DFT results

HfO2:Sc (Pca2₁, 12.5% cation-site substitution, 3.12% of O sites vacant for charge balance), in-plane lattice fixed to the polar phase's (111) plane at -2% biaxial strain, most stable orientation of this phase, one Hf28Sc4O62 special quasirandom structure / r2SCAN+rVV10 / effective coordination number (ECN) of Sc 6.1 / mean bond length of scandium atoms 2.115 angstrom / effective coordination number (ECN) of Hf 6.6 / mean bond length of hafnium atoms 2.114 angstrom / effective coordination number (ECN) of O 3.4 / mean bond length of oxygen atoms 2.114 angstrom